Calculated properties

Task: estimate the r2SCAN with HSE06 band edges result for the N$_{Se}$ defect in RuAsSe (No. 4) (2a site at x = 0.16, y = 0.37, z = 0.57, growth conditions giving the lowest defect formation energy) (remark: further charges may be stable).
Answer: formation energy with the Fermi level at midgap 3.16 eV

Task: estimate the r2SCAN with HSE06 band edges result for O vacancy in Nb9O21(PO4) (I-4) (site 8g at 0.18 0.78 0.02, in the growth that favours it most) (remark: further charges may be stable; By its imaginary polar vibration the perfect crystal would distort at 0 K, and these numbers are for the undistorted form).
Answer: formation energy with the Fermi level at midgap -1.87 eV

Q: What does r2SCAN with HSE06 band edges give for the F$_{O}$ defect in α-AgGaO$_2$ (No. 166) (μ$_i$ fixed by the host's decomposition phases) (remark: further charges may be stable)?
A: The formation energy with the Fermi level at midgap is 0.63 eV.

Q: What does r2SCAN with HSE06 band edges give for the F$_{O}$ defect in Bi$_3$(TeO$_6$)(BO$_3$) (No. 173) (6c site at fractional coordinates (0.21, 0.75, 0.34), growth optimized for forming this defect)?
A: The formation energy with the Fermi level at midgap is 0.55 eV.

Task: estimate the r2SCAN with HSE06 band edges result for the C$_{P}$ defect in SrP$_2$ (No. 14) (4e site at (0.16, 0.69, 0.33), most favorable growth conditions for the defect).
Answer: formation energy with the Fermi level at midgap 2.28 eV

Q: What does r2SCAN with HSE06 band edges give for the N$_{Se}$ defect in Ca$_3$SeS$_2$ (No. 164) (growth conditions giving the lowest defect formation energy)?
A: The formation energy with the Fermi level at midgap is 1.42 eV.

Task: estimate the r2SCAN with HSE06 band edges result for Mg on La's site in rhombohedral LaOF (R-3m) (in the growth that favours it most) (remark: further charges may be stable).
Answer: formation energy with the Fermi level at midgap 1.11 eV

Task: estimate the r2SCAN with HSE06 band edges result for the N$_{S}$ defect in pyrite-type CdS$_2$ (growth conditions giving the lowest defect formation energy) (remark: further charges may be stable).
Answer: formation energy with the Fermi level at midgap 3.09 eV

Task: estimate the r2SCAN with HSE06 band edges result for the Ge$_{Ti}$ defect in TiGe$_2$O$_6$ (No. 15) (growth conditions giving the lowest defect formation energy) (remark: further charges may be stable).
Answer: formation energy with the Fermi level at midgap 0.44 eV

Task: estimate the r2SCAN+rVV10 with HSE06 band edges result for the Ca$_{La}$ defect in CaLaAgTe$_3$ (No. 11) (growth conditions giving the lowest defect formation energy).
Answer: formation energy with the Fermi level at midgap 0.37 eV

Q: What does r2SCAN with HSE06 band edges give for the Cd$_{i}$ defect in Rb$_2$Cd(SeO$_3$)$_2$ (No. 166) (growth conditions giving the lowest defect formation energy) (remark: further charges may be stable)?
A: The formation energy with the Fermi level at midgap is 3.61 eV.

Task: estimate the r2SCAN with HSE06 band edges result for the Al$_{Y}$ defect in Y$_3$AlO$_6$ (No. 36) (Wyckoff position 8b at (0.19, 0.39, 0.04), most favourable chemical potential limit for the defect) (remark: further charges may be stable).
Answer: formation energy with the Fermi level at midgap 1.61 eV